Crystal & Space group & Case & Functional & Remark & Result & observed \\
\hline
trigonal CV2 & P-3m1, No. 164 & - & PBEsol & doubtful & mean Fermi velocity 2.107 10⁵ m/s & - \\
rhombohedral AuBa2Rh & R3m, No. 160 & - & SCAN & doubtful & mean Fermi velocity 1.938 10⁵ m/s & - \\
AgTmS2 & R-3m & - & PBEsol & - & mean Fermi velocity 0.748 10⁵ m/s; spin polarisation near the Fermi level -83.43 %; largest spin moment on one atom 1.557 μB & - \\
TiZnPb2 & P4/mmm & - & r2SCAN & doubtful & mean Fermi velocity 5.392 10⁵ m/s & - \\
tetragonal ordered EuS0.5Te0.5 & P4/mmm, No. 123 & uniaxially strained by +3% along [100], zero transverse strain & PBEsol & - & mean Fermi velocity 0.521 10⁵ m/s; spin polarisation near the Fermi level 95.49 %; largest spin moment on one atom 6.593 μB; energy relative to the unstrained cell 6.025 meV/atom; uniaxial stress, positive in tension 2.488 GPa & - \\
tetragonal CaIn2Sb & P4/mmm, No. 123 & fixed CaIn2Bi cell & PBEsol & doubtful & mean Fermi velocity 7.130 10⁵ m/s & - \\
rhombohedral Hf2InN & R-3m, No. 166 & uniaxially strained by +2% along [11-20], zero transverse strain & r2SCAN & doubtful & mean Fermi velocity 4.676 10⁵ m/s & - \\
orthorhombic Cu3Pt & Pmm2, No. 25 & - & LDA & doubtful & mean Fermi velocity 6.446 10⁵ m/s & - \\
rock-salt AmP & - & - & PBEsol & - & mean Fermi velocity 1.641 10⁵ m/s; spin polarisation near the Fermi level 98.67 %; largest spin moment on one atom 5.738 μB & - \\
YbPt & Pm-3m & +2.4% biaxial strain in the (111) plane & WC & - & mean Fermi velocity 0.340 10⁵ m/s & - \\
tetragonal ordered InAs0.5P0.5 & P4/mmm, No. 123 & - & PBEsol+SOC & doubtful & mean Fermi velocity 6.586 10⁵ m/s & - \\
tetragonal AsAu2Cu & P4/mmm, No. 123 & - & AM05 & doubtful & mean Fermi velocity 8.276 10⁵ m/s & - \\
PbSe & Pm-3m & - & LDA & - & mean Fermi velocity 5.282 10⁵ m/s & - \\
hcp Ta & - & - & HSE06 & doubtful & mean Fermi velocity 5.733 10⁵ m/s & - \\
V2CrFe & Fm-3m & on the lattice of V2MoFe & PBEsol & doubtful & mean Fermi velocity 2.499 10⁵ m/s & - \\
cubic GeIr2Zn & Fm-3m, No. 225 & - & HSE06 & doubtful & mean Fermi velocity 5.147 10⁵ m/s & - \\
tetragonal NbS & P4/nmm, No. 129 & - & HSE06 & doubtful & mean Fermi velocity 6.732 10⁵ m/s & - \\
tetragonal LiPdV2 & P4/mmm, No. 123 & - & HSE06 & doubtful & mean Fermi velocity 4.435 10⁵ m/s & - \\
monoclinic ordered Sn0.5Ge0.5 & C2/m, No. 12 & - & PBEsol & doubtful & mean Fermi velocity 8.723 10⁵ m/s & - \\
Pd & Fm-3m & - & PBEsol & - & mean Fermi velocity 2.966 10⁵ m/s; shear modulus (Hill average) 53.45 GPa; Young's modulus (Hill average) 147.6 GPa; energy relative to the P63/mmc structure -13.20 meV/atom; Poisson's ratio (Hill average) 0.380; longitudinal speed of sound in a polycrystal 4.777 km/s & shear modulus = 43 GPa (polycrystal, 298 K, coarse-grained, ultrasonic), Young's modulus = 124 GPa (in tension), Poisson's ratio = 0.39 (fcc, 298 K, annealed), longitudinal speed of sound = 4540 m/s (fcc, 293 K) \\
tetragonal GaSi & I-4m2, No. 119 & - & r2SCAN & doubtful & mean Fermi velocity 12.14 10⁵ m/s & - \\
L12 AgPt3 & - & - & SCAN & - & mean Fermi velocity 4.200 10⁵ m/s & - \\
cubic AlTa & Pm-3m, No. 221 & - & r2SCAN & doubtful & mean Fermi velocity 4.789 10⁵ m/s & - \\
tetragonal Ag2CuIn & P4/mmm, No. 123 & - & LDA & doubtful & mean Fermi velocity 11.66 10⁵ m/s & - \\